Simulation summary

| crystal | space group | case | theory | remark | ionization energy [eV] |
|---|---|---|---|---|---|
| SnGeSe2 | P21/m | sheet, 1 layer | vdW-DF-C09 | - | 4.7 |
| CsLiTeCl6 | #149 | (11-20) surface, slab thickness = 9.9 Å | DFT-LDA | - | 6.2 |
| indium aluminum phosphide (In2AlP3) | #36 | (110) surface, slab thickness = 11.9 Å | DFT-LDA | - | 5.6 |
| Sr2Ag2PBi | #156 | (11-20) surface, slab thickness = 9.3 Å | N12 | - | 3.5 |
| francium manganese bromide (FrMnBr3) | #194 | (10-10) surface, slab thickness = 13.2 Å | HSE06 hybrid DFT | not the ground state | 5.9 |
| Pb5SSe2Te2 | #71 | (100) surface, slab thickness = 8.8 Å | vdW-DF2 | - | 4.7 |
| cadmium mercury selenide (Cd3HgSe4) | #26 | (110) surface, slab thickness = 11.3 Å | DFT (PBEsol) | - | 5.6 |
| barium tin sulfide (BaSnS3) | #62 | (010) surface, slab thickness = 7.9 Å | DFT-LDA | - | 5.3 |
| lithium barium zirconium sulfide (Li2Ba2ZrS5) | #12 | (010) surface, slab thickness = 6.0 Å | DFT (PBEsol) | - | 4.5 |
| W3MoS4Te4 | - | Se on the S site (site 2 of 2) in a sheet, 1 out of 12 | DFT (PBEsol) | - | 5.1 |
| Cs4BeP2 | R-3m | (11-20) surface, 9.0 Å film | DFT (PBEsol) | - | 2.4 |
| MgBeSn2As4 | I-4 | (100) surface, 5.8 Å film | r2SCAN meta-GGA | - | 4.9 |
| Ge2Sb4STe7 | Pm | sheet, 1 layer | r2SCAN+rVV10 | doubtful | 5.6 |
| gallium aluminum chloride (GaAlCl4) | #14 | (001) surface, slab thickness = 9.4 Å | HSE06 hybrid DFT | - | 7.6 |
| indium gallium aluminum phosphide (InGa3AlP5) | #8 | (010) surface, slab thickness = 7.8 Å | r2SCAN meta-GGA | - | 5.7 |
| iridium indium oxide (IrIn2O6) | #136 | (001) surface, slab thickness = 14.7 Å | HSE06 hybrid DFT | - | 5.5 |
| TlCdSbBr6 | P312 | (11-20) surface, 3.6 Å film | HISS | - | 7.1 |
| Zn6S5Te | #5 | (100) surface, slab thickness = 11.6 Å | r2SCAN+D3(BJ)-ATM | - | 5.9 |
| Rb2PoCl6 | #87 | (101) surface, slab thickness = 11.9 Å | HSEsol | - | 7.5 |
| lithium oxide (Li2O) | - | (311)-oriented slab, thickness: approx. 14 Å | HSE06 hybrid DFT | - | 5.1 |
| AuPS2 | Pm | sheet, 1 layer | HSEsol | doubtful | 5.4 |
| CsFeGaF6 | P312 | (11-20) surface, 5.4 Å film | HSE06 hybrid DFT | - | 5.3 |
| Cu2CdSiS4 | #121 | (100) surface, slab thickness = 8.1 Å | HISS | - | 6.9 |
| Cd5Se3Te2 | #160 | (010) surface, slab thickness = 6.6 Å | AM05 | - | 5.4 |
| yttrium molybdenum oxide (YMoO3) | #62 | (100) surface, slab thickness = 11.8 Å | HISS | not the ground state | 4.1 |
| gallium vanadium oxide (GaVO4) | #12 | (001) surface, slab thickness = 6.2 Å | r2SCAN+D3(BJ)-ATM | - | 7.3 |
| cesium vanadium oxide (CsVO3) | #57 | (010) surface, slab thickness = 12.1 Å | HSEsol | - | 7.0 |
| double perovskite Ca2ScSbO6 | - | (010) surface, slab thickness = 5.6 Å | r2SCAN+D3(BJ)-ATM | - | 5.8 |
| cesium nickel iodide (CsNiI3) | #194 | (10-10) surface, slab thickness = 6.8 Å | LDA+U+SOC | not the ground state | 5.0 |
| SrSnTeO6 | #149 | (11-20) surface, slab thickness = 8.0 Å | r2SCAN meta-GGA | - | 7.0 |
| Zn2SiF8 | #12 | (010) surface, slab thickness = 9.7 Å | mBEEF | - | 9.1 |
| Sr-Ca-Bi compound SrCa8Bi6 | #148 | (10-11) surface, slab thickness = 14.8 Å | HSE06 hybrid DFT | - | 3.6 |